Calculated properties

Mg2Cr8Ir4Pd9Ag [P4/mmm] was studied in r2SCAN meta-GGA, where its calculated energy gap equals 0.00 eV.

Within r2SCAN meta-GGA, RbHf4N5 [P6_3mc] is found to have a Wulff shape elongation of 1, an ECS flatness of 5.27, a fraction of the Wulff shape covered by the predominant {hkl} family of 72 % and an average surface energy of the equilibrium crystal shape of 0.75 J/m2.

Ba9Sc2Si6O24 [R-3] was studied in HSE06 hybrid DFT, where its calculated energy gap equals 6.20 eV.

Within r²SCAN+rVV10, ZnWO4 [P2/c] is found to have a total magnetic moment per atom of 0.00 Bohr magnetons per atom.

A (102) slab of SrZn2Si2 [I4/mmm] was studied in r2SCAN meta-GGA, where its surface energy σ equals 0.87 J/m2.

Ta2W2C3N [Cmm2] was studied in r2SCAN meta-GGA, where its total magnetic moment per atom equals 0.00 Bohr magnetons per atom.

CeSi2 (cerium disilicide) [P6/mmm] was studied in r2SCAN meta-GGA, where its volume equals 20.1 Å³/atom.

Within r2SCAN meta-GGA, Hf2GaAl [I41md] is found to have a G of 79 GPa and an elastic modulus (E) of 196 GPa.

Within r²SCAN+rVV10, a (0001) slab of Mg2Sb4SiI8 [P3m1] is found to have a surface energy σ of 0.11 J/m2.

Within r²SCAN+rVV10, Ca3La2Ni7 [P-3m1] is found to have a total magnetic moment per atom of 0.00 Bohr magnetons per atom.

A neutral N vacancy defect in CrZr15O6N18 [R3] was studied in r2SCAN meta-GGA, where its ΔM_tot per vacancy equals 1 μB.

Within r2SCAN meta-GGA, NbVO5 [Pnma] is found to have an electron self-trapping energy of 0.04 eV and an electron polaron level below the CBM of 0.54 eV.